amorphous oxide with a metal composition of In:Ga:Zn = 1:2:1, O vacancy with one H 2.0 Å away (charge 0; as H on metal; the missing O was bonded to 2 Ga and 1 Zn; the metals nearest to the vacant site are Ga at 1.6 Å, Zn at 2.1 Å, Ga at 2.3 Å, Ga at 3.1 Å and Zn at 3.1 Å)
functional: HSE06 on r2SCAN geometries
remark: not checked against measurements; a learned potential made the glass; this form is never the stable one in HSE06
second-moment width √M2 of the full In, Ga and H ESR hyperfine envelope: 59.9 mT
square root of the second central moment of the full EPR spectrum due to In, Ga and H hyperfine interactions without the nucleus contributing most: 4.1 mT
spin participation number divided by the number of atoms in the cell (N ≈ 170): 0.037

amorphous In-Ga-Zn oxide (In:Ga:Zn = 1:1:2), Zn atom (neighbours O at 1.87, 1.99, 2.02 and 2.03 Å; nearest metal Zn at 2.95 Å; 4.84 Å from the defect) at an O vacancy with one H 3.1 Å away (charge 0; as H on metal; the missing O was bonded to 2 Ga and 1 Zn; the metals nearest to the vacant site are In at 1.9 Å, Zn at 2.2 Å, Ga at 2.7 Å, In at 3.0 Å and Ga at 3.1 Å)
functional: HSE06 on r2SCAN geometries
remark: not checked against measurements; a learned potential made the glass; it may ionize in a larger cell; the isotropic part lacks core polarization; this form is never the stable one in HSE06
A_iso(⁶⁷Zn): 15.3 MHz
⁶⁷Zn hyperfine coupling Axx (smallest-magnitude principal value): 14.1 MHz
⁶⁷Zn hyperfine coupling Ayy (intermediate-magnitude principal value): 14.6 MHz
⁶⁷Zn hyperfine coupling Azz (largest-magnitude principal value): 17.3 MHz